Computed values

We ran DFT-PBEsol on tetragonal spinel NbZnLiO₄ ([001] axis strained by +1.6%, remaining dimensions unchanged) and found that its conduction-band effective mass is 0.89 m0.
We ran DFT-PBEsol on HfNb₂N₃ (hafnium niobium nitride) (P3̄m1) and found that its ΔHf is -1.5 eV per atom.
We ran LAK on Pb₂ZrNbO₆ (lead zirconium niobium oxide) (R3m) (remark: doubtful: it includes the strain energy of another functional's geometry) and found that its ΔHf is -2.5 eV per atom.
When ZrCaO₂Se (P4/mmm) is calculated with DFT-PBEsol, the G_VRH is 59.14 GPa, the Hill-averaged Young's modulus is 150.4 GPa, the stiffness matrix element C11 is 316.5 GPa, the stiffness matrix element C12 is 82.08 GPa and the stiffness matrix element C13 is 27.02 GPa.
We ran DFT-PBEsol on wurtzite CdSe ([0001] axis strained by +3%, remaining dimensions unchanged) and found that its lowest zone-center optical phonon frequency (negative if imaginary) is 33.84 cm-1.
We ran DFT-PBEsol on Sr2GaBiO6 (Fm-3m) (remark: doubtful) and found that its longitudinal sound velocity vl (polycrystalline) is 5.939 km/s, its transverse wave speed cT in a polycrystalline solid is 3.359 km/s and its Debye temperature from elastic constants is 471.7 K.
We ran SevenNet-0 (machine-learned potential) on ordered SnS₀.₂₅Se₀.₃₇₅Te₀.₃₇₅ (Pmm2) and found that its atomic volume is 30 A^3/atom.
We ran DFT-PBE on KInBr₂ (potassium indium bromide) (P3̄m1) and found that its bulk elastic modulus is 15 GPa.